CaO:Be (rock salt, 8 Be_Ca in 16 f.u.), one quasi-random structure, cell and atomic positions fully optimized by HSE06 on r2SCAN+rVV10 geometries (remark: not checked against measurements; the rock-salt cell is probably only metastable; the rock-salt cell is partly reconstructed) => energy relative to 0.5 rock-salt CaO + 0.5 wurtzite BeO 347.0 meV per formula unit